Calculated properties

Q: What does r2SCAN+rVV10 give for monoclinic sodium hydroxide in P21, monoclinic?
A: The total magnetic moment per atom is 0.0 μB/atom.

Q: What does DFT (PBE) give for cubic NpAuPb in F-43m, cubic?
A: The total magnetic moment per atom is 0.0 μB/atom.

Task: estimate the r2SCAN+U result for CsVTeO6 in P3.
Answer: total magnetic moment per atom 0.0 μB/atom

Task: estimate the DFT (r2SCAN) result for rhombohedral BiCd2InO6 in R3, rhombohedral.
Answer: total magnetic moment per atom 0.0 μB/atom

Task: estimate the DFT (r2SCAN) result for hexagonal Ir2BeB2 in P63/mmc, hexagonal.
Answer: total magnetic moment per atom 0.0 μB/atom

Task: estimate the r2SCAN+rVV10 result for Ta7Mo2Bi in P4/nmm.
Answer: total magnetic moment per atom 0.0 μB/atom

Task: estimate the r2SCAN+U result for spinel zinc cobaltite.
Answer: total magnetic moment per atom 0.0 μB/atom

Q: What does DFT (PBEsol) give for orthorhombic YZn2 in Imma, orthorhombic?
A: The total magnetic moment per atom is 0.0 μB/atom.

Q: What does DFT (r2SCAN) give for tetragonal KSrFe4As4 in P4/mmm, tetragonal?
A: The total magnetic moment per atom is 0.0 μB/atom.

Q: What does DFT (r2SCAN) give for hexagonal NaMgAlF6 in P-6c2, hexagonal?
A: The total magnetic moment per atom is 0.0 μB/atom.

Q: What does DFT (r2SCAN) give for δ-niobium nitride?
A: The total magnetic moment per atom is 0.0 μB/atom.

Task: estimate the DFT (r2SCAN) result for AlOF in Fddd.
Answer: total magnetic moment per atom 0.0 μB/atom